Simulation summary

BaPdPb3 (Fmm2)
functional: MACE-MPA-0 (machine-learned potential)
volume per atom: 31 A^3/atom

La₆As₂SbBi₃ (P1̄, #2), P substitutional on Bi (site 2 of 2), 1 in 9
functional: r²SCAN
density of electronic states g(E) within roughly 0.4 eV on either side of the Fermi level: 0.135 states/eV per atom

ZrS₂I₂ (C2/m, #12), two-dimensional crystal, 1 layer
functional: HSE06+D3
calculated energy gap: 2.4 eV

calcium nickel silicide Ca₃Ni₇Si₂ (R3̄m, #166)
functional: MACE-MPA-0 (machine-learned potential)
enthalpy of formation: -0.4 eV atom⁻¹

Ga₈Al₂N₄As₃P₃ (Pm, #6)
functional: SevenNet-l3i5 (machine-learned potential)
polycrystalline P-wave velocity: 5.300 km s⁻¹
polycrystalline shear wave velocity: 2.622 km s⁻¹
elastic-constant Debye temperature TD: 336.4 K

Ba₂Pt₂Au₂BiAsSb₂ (Pm, #6)
functional: rSCAN
remark: doubtful: it includes the strain energy of another functional's geometry
enthalpy of formation: -0.7 eV atom⁻¹

zirconium vanadium silicide Zr₂VSi₂ (P4/mbm, #127), (100) facet, 6.6 Å film
functional: PBEsol+DMFT
highest long-lived on-site d-electron moment in the paramagnetic (PM) phase: 2.313 μB
largest equal-time local magnetic moment of any d shell: 2.811 μB

Ra₂ScSbO₆ (Fm3̄m, #225)
functional: revTPSS
remark: doubtful
electron effective mass m*: 0.61 m₀

A15 Mo3Ge (Pm-3n)
functional: LDA
density of electronic states g(E) within roughly 0.4 eV on either side of the Fermi level: 0.493 states/eV per atom

Mn-Ni-Zn compound MnNi₆Zn (P6̄m2, #187), neutral interstitial O atom, 24-atom cell
functional: HSE06
density of electronic states g(E) within roughly 0.4 eV on either side of the Fermi level: 0.285 states/eV per atom
degree of spin polarisation around EF: -28.79 %
net spin magnetic moment per cell: 24.18 μB
largest local spin magnetic moment μ_spin: 3.886 μB

Mn2Fe2Co3 (I4/mmm)
functional: PBEsol
remark: without LO-TO splitting
maximum zone-center phonon frequency (no LO-TO splitting): 287 cm⁻¹

scandium sulfide Sc₃S₂ (R3̄m, #166)
functional: PBEsol
enthalpy of formation: -1.6 eV atom⁻¹

TiCu6Al6 (C2/m)
functional: HSE06
density of electronic states g(E) within roughly 0.4 eV on either side of the Fermi level: 0.250 states/eV per atom

Mo-Ni-Cu compound MoNi₂Cu (P4/mmm, #123)
functional: SevenNet-0 (machine-learned potential)
remark: doubtful: it relaxed to a cell whose proportions differ from the given one's by over 8%; without LO-TO splitting
maximum zone-center phonon frequency (no LO-TO splitting): 308 cm⁻¹

K₂PdZnCdCl₈ (Cm, #8)
functional: rev-vdW-DF2
remark: doubtful
electron effective mass m*: 2.81 m₀

Am-Bi compound AmBi (R3̄m, #166), Pb substitutional on Bi, 1 in 14
functional: r²SCAN
density of electronic states g(E) within roughly 0.4 eV on either side of the Fermi level: 1.825 states/eV per atom
net spin magnetic moment per cell: 0.000 μB
largest local spin magnetic moment μ_spin: 6.591 μB